Task: estimate the LAK on r2SCAN geometries result for an O atom (neighbours Zn at 1.95 Å (which has 4 O), Zn at 2.00 Å (4 O), Zn at 2.11 Å (4 O), In at 2.52 Å (4 O); 4.33 Å from the defect) at an O vacancy holding one H (charge 0; as H on metal; the missing O was bonded to 1 In, 1 Ga and 2 Zn; nearest metals Ga at 1.9 Å, Zn at 2.0 Å, Zn at 2.3 Å, In at 2.8 Å and Ga at 3.6 Å) in amorphous In-Ga-Zn-O (In:Ga:Zn = 1:3:6) (remark: not checked against measurements; a learned potential made the glass; it may ionize in a larger cell; this form is never the stable one in HSE06).
Answer: isotropic ¹⁷O hyperfine coupling -150 MHz, principal ¹⁷O hyperfine value (smallest in size) -137 MHz, principal ¹⁷O hyperfine value (middle in size) -138 MHz and principal ¹⁷O hyperfine value (largest in size) -176 MHz

Q: What does r2SCAN+rVV10//rev-vdW-DF2 give for N(CH₃)₂ adsorbed on C-precovered (8.9 nm⁻²) Si-terminated Mo₃Si(110) (lateral cell area: 1.35 nm²) (remark: the same calculation in rev-vdW-DF2 missed its lab check on clean surfaces; the surface itself rearranges; may include a further rebuilding of the surface)?
A: The formation energy (against CH4(g), NH3(g) and H2(g)) is 0.68 eV and the change in adsorption energy from the clean surface (positive if weaker) is -0.52 eV.

Q: What does RPBE on r2SCAN geometries give for lanthanum diffusion via vacancies in nickel disilicide (NiSi₂) [Fm3̄m] (substitutional on the Si site, paired with V_Si) (remark: not checked against measurements; an upper bound; activation energies built on it missed their lab check)?
A: The migration barrier (in all three dimensions) is 1.75 eV.

Task: estimate the HSE06 ΔSCF on r2SCAN+rVV10 geometries result for a C atom (bonded to 2 H, C and Zn; C-C 1.52 Å, C-Zn 2.07 Å) of intact adsorbed ZnEt2 on bare (101̄0) face of beta-Si₃N₄ (areal coverage of 0.76 per square nanometer) (remark: not checked against measurements; at best metastable, as a reacted form is lower).
Answer: core-level C 1s binding-energy shift (relative to C bonded to 2 H, C and Zn in gaseous ZnEt2) 0.23 eV

Task: estimate the r2SCAN meta-GGA result for interstitial fluorine (Fᵢ) diffusion in vanadium disilicide (VSi₂) [P6₂22] (highest saddle point on the [001] migration path, F adjacent to 2 Si and 1 V).
Answer: vibrational energy ħω of F in the fixed host (lower of two modes across the path) 43 meV and vibrational energy ħω of F in the fixed host (higher of two modes across the path) 69 meV

Q: What does r2SCAN meta-GGA give for Se on O's site in beta-Ga2O3 [C2/m] (on the O site with 4 Ga neighbours at a mean 2.01 Å, net spin 1 μB at charge +5 and 0 μB at charge +4) (remark: it has rearranged away from the named sites; one charge is never the lowest (negative U); an unsure charge correction; one charge would lose its carrier to a band; such energies were too low in their lab check)?
A: The vertical emission energy if radiative (electron capture at charge +5) is 1.90 eV.

Q: What does LAK on r2SCAN geometries give for an O atom (of a hydroxyl; neighbours In at 2.18 Å (which has 6 O), In at 2.23 Å (5 O), In at 2.32 Å (5 O); H at 0.998 Å; 1.0 Å from the defect) at interstitial H (charge +1; as a hydroxyl; nearest metals In at 2.6 Å, Ga at 2.7 Å, In at 2.7 Å, In at 2.9 Å and In at 3.0 Å) in amorphous In-Ga-Zn-O (In:Ga:Zn = 3:1:1) (remark: such values missed their lab check; a learned potential made the glass)?
A: The quadrupole coupling C_Q of ¹⁷O is -5.16 MHz and the field-gradient asymmetry η is 0.56.

Task: estimate the r2SCAN meta-GGA result for an O atom (bonded to 3 Ga; 3.85 Å from the defect) at an O vacancy (charge +2; the missing O was bonded to 3 Ga; nearest metals Ga at 1.8 Å, Ga at 2.4 Å, Ga at 2.6 Å, Ga at 2.9 Å and Ga at 3.3 Å) in amorphous gallium-zinc oxide (5:1 Ga:Zn) (remark: not checked against measurements; a learned potential made the glass; includes a lasting rearrangement of the glass; without the cell's charged background, about 0.2 eV higher per unit of positive charge; with the core hole its sign may differ).
Answer: initial-state O 1s binding-energy shift (relative to its element's mean in the defect-free film) 0.34 eV and initial-state O 1s binding-energy shift (relative to the same atom without the defect) -0.02 eV

Q: What does r2SCAN ΔSCF give for the nearest metal to an H on metal at an O vacancy holding one H (charge +1) in amorphous In-Ga-Zn-O (In:Ga:Zn = 2:1:2) (remark: not checked against measurements; a learned potential made the glass; some sites include a lasting rearrangement of the glass)?
A: The scatter (1σ) of the core-level Ga 2p binding-energy shift (over 9 sites where that is Ga) is 0.12 eV, the scatter (1σ) of the core-level In 3d binding-energy shift (over 4 sites where that is In) is 0.19 eV and the scatter (1σ) of the core-level Zn 2p binding-energy shift (over 8 sites where that is Zn) is 0.25 eV.

Q: What does r2SCAN meta-GGA give for an In atom (bonded to 6 O at 2.07 to 2.36 Å) in amorphous indium-gallium oxide (3:1 In:Ga) (pristine structure from quench run 8) (remark: such values missed their lab check, which had only other elements; a learned potential made the glass)?
A: The quadrupole coupling C_Q of ¹¹⁵In is 249 MHz and the field-gradient asymmetry η is 0.43.

Q: What does r2SCAN on HSE06 geometries give for the Ru_Ge defect in rutile germanium dioxide [P4₂/mnm] (0 charge state, total spin 1, close to D2h)?
A: The net spin on all the Ge atoms is 0.00 electrons, the net spin on all the O atoms is 0.57 electrons and the net spin on all the Ru atoms is 1.43 electrons.

Task: estimate the r2SCAN+rVV10 result for the etch step *Sn + *OH + HF(g) → *Sn-F + H2O(g) (HF turning OH into H2O) on hydroxylated rutile SnO2(110), with 4.7 terminal OH and 4.7 bridging OH per nm² (1.29 nm² cell) (remark: sensitive to the slab's thickness).
Answer: Sn-F distance in the product between the atoms that were meant to bond 3.76 Å

Q: What does HSE06 hybrid DFT give for the V_Se defect in 2H-tungsten diselenide (total magnetization (μB): 0 for q = 0, 1 for q = -1) (remark: from an extrapolated curve; such barriers missed their lab check, and real ones can be far lower)?
A: The classical capture barrier from the configuration-coordinate curves (electron capture at charge 0) is 0.07 eV.

Task: estimate the PW6B95-D3(BJ)//ωB97X-D3(BJ) result for the reactant complex of the gas-phase abstraction AlH(CH3)2 + Br → Al(CH3)2 + HBr (doublet) (remark: not checked against measurements).
Answer: enthalpy at 298 K relative to the separated reactants -131.5 kJ/mol

Q: What does HSE06 hybrid DFT give for Sc_Mg–Hᵢ in B1 magnesium oxide (charge +1, spin 1/2, about C3v symmetry, nucleus: Sc with 1 H at 1.93 Å and 6 O at 2.11 to 2.13 Å, part of the defect, 1.93 Å from the atom with the most spin) (remark: this charge is never the stable one)?
A: The net spin on the atom (in its Voronoi cell) is 0.044 electrons, the net p spin on the atom (in its PAW sphere) is 0.004 electrons and the net d spin on the atom (in its PAW sphere) is 0.063 electrons.

Task: estimate the PBEsol on HSE06 geometries result for the Y_La defect in A-lanthanum oxide (charge +1, spin 1/2, about C1 symmetry, nucleus: La with 7 O at 2.32 to 2.80 Å, 2.8 Å from the atom with the most spin).
Answer: net spin on the atom (in its Voronoi cell) -0.004 electrons

Q: What does r2SCAN ΔSCF on r2SCAN+rVV10 geometries give for a surface Ta atom (bonded to 3 N, and to O and 2 C of the adsorbate; 0.1 Å above the adsorbate-free surface's top heavy atom) beside reacted Mo(CO)6 (split into C5MoO5 (on Ta) and CO (on Ta)) on bare θ-TaN(0001), ending in Ta (coverage 1.12 per nm²) (remark: its lab check passed, but had no case like this; the surface is metastable, as it has a lower form; its calibration, in a metal, may not carry over; other products may be lower)?
A: The core-level Ta 4f7/2 binding energy (from the Fermi level, calibrated to one measured line) is 23.55 eV.

Task: estimate the result of a mean-field microkinetic model on optB88-vdW//rev-vdW-DF2 (worse than guessing on published processes) for AB-type thermal ALD of Mo on Mo(110) (A = MoHCp(CO)3, B = H₂O) (doses: 10 Pa for 2 s then 100 Pa for 10 s, with 5 s purges) (remark: this model missed its lab check; the model has no sink for the precursor's carbon, so any that stays limits growth; saturation is unsure, as dense layers rebuild the surface; self-limited growth, with solid MoC favoured).
Answer: net Mo growth per cycle (400 °C) 1.7 atoms/nm²

Task: estimate the r2SCAN+rVV10 result for the reaction O-H* + AlH3(NEtMe2) → O-AlH2(NEtMe2)* + H2 (first ligand exchange) on α-cristobalite SiO2(101) with 4.9 single silanols per nm² (1.63 nm² cell).
Answer: highest occupied level of the slab (before the step, relative to vacuum) -8.31 eV, lowest unoccupied level of the slab (before the step, relative to vacuum) -1.60 eV and change in the cell's outward dipole (at the transition state, from the surface before the step) 0.25 e Å

Task: estimate the DD-r2SCAN result for the Agᵢ defect in α-alumina (total magnetization (μB): 1 for q = +2, 0 for q = +1) (remark: the same atoms are lower as another defect; such values missed their lab check).
Answer: emission width at 0 K (electron capture at charge +2) 0.82 eV and emission width at 0 K (hole capture at charge +1) 0.74 eV

Task: estimate the ωB97M-V//r2SCAN+rVV10 with a CCSD(T) cluster correction result for the reaction SiH3* → SiH2* + H* (decomposition of an adsorbed fragment; the group's H moves to a surface C atom that is bonded to its site) at the two atoms of one dimer (C-SiH3 and bare C) on otherwise H-covered diamond(001)-2×1 (1.01 nm² cell) (remark: not checked against measurements).
Answer: reaction energy -0.62 eV

Q: What does PBEsol on HSE06 geometries give for the Mn_Ga defect in IGZO (InGaZnO₄) [P2/m] (Ga and Zn ordered in rows, charge -1, spin 5/2, about Cs symmetry, nucleus: In with 6 O at 2.15 to 2.22 Å, 3.63 Å from the atom with the most spin, mean of 2 alike)?
A: The quadrupole coupling eQVzz/h of ¹¹⁵In is 157 MHz and the net spin on the atom (in its Voronoi cell) is 0.004 electrons.

Task: estimate the RPBE//r2SCAN+rVV10 result for the etch step *Zn + *OH + HF(g) + NH3(g) → *Zn-F + H2O(g) + NH3(g) (HF turning OH into H2O, with NH3 as the proton's relay) on hydroxylated wurtzite ZnO(0001) (5.6 nm⁻² bridging OH) (1.08 nm² slab model) (remark: not checked against measurements; a better way to the gas may need less; a higher saddle may lie on the way; a lower path may exist; the polar slab has an unscreened field; the saddle covers only a later part of the step).
Answer: overall barrier (largest rise from any state to a later one, desorption included) 1.05 eV

Task: estimate the HISS result for oxygen vacancy with incorporated nitrogen near the interface between amorphous ZrO₂ and the amorphous Al₂O₃ beneath it (depth in a-Al₂O₃ = 0.1 Å, relative to interface 1) (remark: one site in one model; shallow levels aren't counted; the defect moves or rebonds away from this site; includes a wider rearrangement of the stack; a more oxidized form may be more stable; its depth differs with its charge).
Answer: stable charge with the Fermi level at the VBM of amorphous ZrO2 5 e and stable charge with the Fermi level at the CBM of amorphous ZrO2 -1 e

Task: estimate the r2SCAN ΔSCF on r2SCAN+rVV10 geometries result for a Mo atom (bonded to 2 O and 2 Cl, and to 2 N of the surface) of intact adsorbed MoO2Cl2 on AlN (101̄0) face with all top aluminum sites singly occupied by NH₂ and all top nitrogen sites singly occupied by hydrogen (areal coverage of 1.08 per square nanometer) (remark: its lab check passed, but had no case like this; its calibration, in a metal, may not carry over; less sure, as electrons probably drifted into a level that the hole pulls down; functionals disagree widely; less sure for a transition metal in a compound).
Answer: core-level Mo 3d5/2 binding energy (from the vacuum level of the adsorbate-free surface, calibrated to one measured line) 236.13 eV

Q: What does HSE06 ΔSCF on r2SCAN geometries give for a Ga atom (neighbours O at 1.80, 1.82, 1.84 and 1.94 Å; nearest metal In at 3.01 Å; 2.23 Å from the defect) at an O vacancy (charge +2; the missing O was bonded to 3 In and 1 Ga; nearest metals Ga at 2.2 Å, In at 2.3 Å, In at 2.8 Å and Ga at 3.9 Å) in amorphous In-Ga-Zn-O (In:Ga:Zn = 10:1:1) (remark: not checked against measurements; a learned potential made the glass; includes a lasting rearrangement of the glass; without the cell's charged background, about 0.2 eV higher per unit of positive charge)?
A: The core-level Ga 2p binding-energy shift (relative to its element's mean in the defect-free film) is 0.39 eV.

Task: estimate the ωB97M-V//ωB97X-D3(BJ) result for the gas-phase ligand exchange TaF5 + In(CH3)3 → Ta(CH3)F4 + In(CH3)2F.
Answer: Eckart tunneling factor at the highest transition state (100 °C) 1, Eckart tunneling factor at the highest transition state (200 °C) 1, Eckart tunneling factor at the highest transition state (300 °C) 1 and Eckart tunneling factor at the highest transition state (400 °C) 1

Q: What does r2SCAN-D4/SMD//B3LYP-D4 give for the aqueous cleavage of the Si-N bond of SiF3-NHSi(OH)3 (a cluster model of silicon nitride) by H3PO4 (3 further explicit waters, etchant at 1 mol/L, associative path) (remark: this method missed its lab check; the change with temperature is unreliable; another path, with a much lower barrier, may be taken instead; ωB97M-V's Si-N barriers are far below those from measured etch rates)?
A: The log10 of the Eyring rate per bond in s⁻¹ (80 °C, 1 mol/L of etchant) is 8.0 and the log10 of the Eyring rate per bond in s⁻¹ (160 °C, 1 mol/L of etchant) is 6.7.

Q: What does harmonic transition-state theory on optB88-vdW//rev-vdW-DF2 give for the step cyclo[C(CH₃)(O)CHCHCHCH]* → (C5H4CH3)* + O* on Pt(111) (remark: the same calculation in rev-vdW-DF2 missed its lab check on barriers)?
A: The log10 of the forward rate constant in s⁻¹ (200 °C) is 3.4, the log10 of the forward rate constant in s⁻¹ (300 °C) is 5.2, the log10 of the forward rate constant in s⁻¹ (400 °C) is 6.4 and the log10 of the backward rate constant in s⁻¹ (300 °C, per site at unit coverages) is 3.5.

Task: estimate the RPBE + harmonic transition-state theory on rescaled rev-vdW-DF2 geometries and vibrations result for N out-diffusion at the Si-terminated hex-MoSi₂(101̄1) surface (5.6 N/nm² adlayer (4/cell), weakest-bound atom, 2.15–4.3 Å deep → subsurface ≤ 2.15 Å deep, most stable site of each range, rest on the surface) (remark: not checked against measurements; the layer reconstructs the surface, and other reconstructions may be lower; a lower route may have been missed).
Answer: log10 of the rate constant in s⁻¹ (200 °C) 6.7, log10 of the rate constant in s⁻¹ (300 °C) 7.8 and log10 of the rate constant in s⁻¹ (400 °C) 8.6

Task: estimate the G0W0@ωB97X-D3(BJ)//ωB97X-D3(BJ) result for gaseous WOF4 (name: tetrafluorooxotungsten) (remark: not checked against measurements).
Answer: binding energy of occupied level 1 (counted from the highest, with levels of like energy grouped) 14.4 eV, binding energy of occupied level 2 (counted from the highest, with levels of like energy grouped) 15.1 eV, binding energy of occupied level 3 (counted from the highest, with levels of like energy grouped) 15.2 eV, binding energy of occupied level 4 (counted from the highest, with levels of like energy grouped) 15.9 eV, binding energy of occupied level 5 (counted from the highest, with levels of like energy grouped) 16.4 eV and binding energy of occupied level 6 (counted from the highest, with levels of like energy grouped) 17.1 eV

Task: estimate the r2SCAN meta-GGA result for Si on Ga's site next to interstitial N in wurtzite GaN [P63mc] (in its lowest form at each charge) (remark: not checked against measurements).
Answer: transition level above valence band (+1/0) 1.27 eV, pressure coefficient of the transition level's height above the valence band (+1/0) -4 meV/GPa and pressure coefficient of the transition level's depth below the conduction band (+1/0) 40 meV/GPa